DFT results

bare Cu(111), F atom (bonded to Hf; one of 2 alike) of intact adsorbed HfF4, coverage 1.14 per nm² / PBEsol ΔSCF on r2SCAN+rVV10 geometries (remark: its lab check passed, but had no case like this) / Fermi-referenced F 1s XPS binding energy calibrated to a single measured peak: 684.71 eV
clean RuAl(110) slab, F atom (bonded to Ta, and to Al of the surface) of intact adsorbed TaF5, coverage 1.00 × 10¹⁴ cm⁻² / PBEsol ΔSCF on r2SCAN+rVV10 geometries (remark: its lab check passed, but had no case like this) / Fermi-referenced F 1s XPS binding energy calibrated to a single measured peak: 684.74 eV